Computed values

r²SCAN+rVV10 gives the (110) surface of Li3Al3Sb4 [P-42m] (remark: may be polar) a surface energy of 0.7 J/m2. r²SCAN, harmonic gives cubic nickel beryllium silicide (Ni2BeSi) [Fm-3m] a lowest optical phonon at Γ (negative if imaginary) by r2SCAN of 204 cm⁻¹, a highest phonon at Γ without the LO shift by r2SCAN of 411 cm⁻¹, a lowest phonon among the waves that double the cell (negative if imaginary) by r2SCAN of 109 cm⁻¹, a most imaginary phonon (negative, or 0 if there is none) by r2SCAN of 0 cm⁻¹, a top of the phonon spectrum by r2SCAN of 433 cm⁻¹ and a mean phonon frequency by r2SCAN of 275 cm⁻¹. the study of a defect (r²SCAN, against HSE06's band edges) gives Cu at an interstitial site (Cu_{i}) in cubic Lu2Si2O7 [Fd-3m] a defect's formation energy in mid-gap, under the growth that favours it of 5.50 eV and a mid-gap cost of interstitial Cu from its element of 5.50 eV. r²SCAN+rVV10 gives tetragonal Ba5AgSi2O [I4/mcm] a bulk modulus of 27 GPa. r²SCAN+U+rVV10 predicts that monoclinic thallium copper bromide (Tl3CuBr6) [P2_1/c] has a shear modulus of 10 GPa and a Young's modulus of 26 GPa. r²SCAN+rVV10 gives tetragonal K2Zn(N3)N [I4/m] a density of 2.35 g/cm³, an energy above competing phases of 143 meV/atom and a cohesive energy of 3.34 eV/atom. r²SCAN gives Ti9Ni2Ru18B8 [P4/mbm] (remark: the magnetic order is undecided) a largest atomic moment of 0.93 μB, a magnetisation of 0.09 T, a size of the spin polarisation at Fermi level of 4 % and a lead of parallel spins over the best other order of 2 meV per magnetic atom. r²SCAN gives the (110) facet of tetragonal copper zinc gallium telluride (CuZn2GaTe4) [I-4] (remark: may be polar) a surface energy of 0.4 J/m2. r²SCAN predicts that rhombohedral Ca-Ni compound CaNi [R-3m] (remark: the magnetic order is undecided) has a magnetic moment of 0.1 μB/atom. r²SCAN+rVV10 gives hexagonal ordered AlSb0.25As0.75 [P6_3mc] a magnetic moment of 0.0 μB/atom. HSE06 gives danburite (CaSi2B2O8) a calculated band gap of 7.7 eV. r²SCAN gives tetragonal gadolinium zirconium tungsten oxide (GdZr6WO16) [I422] a volume of 11 Å³/atom.